Calculated properties

According to HSE06 ΔSCF on r2SCAN+rVV10 geometries, an F atom (bonded to 2 Al of the surface) of reacted XeF2 (split into Xe (with no bond to the surface) and 2 × F (on Al)) on amorphous Al2O3 with 7.2 OH per nm² (coverage 0.90 per nm²) (remark: not checked against measurements; one small patch, and a learned potential made the glass; the surface is metastable, as it has a lower form; other products may be lower) has a core-level F 1s binding-energy shift (relative to F bonded to Xe in gaseous XeF2) of -1.26 eV.